Simulation summary

orthorhombic Ag5 Sb3 [#65] by DFT-r2SCAN -> mean net atomic charge of Ag from Bader analysis 0.02 e, mean net atomic charge of Sb from Bader analysis -0.04 e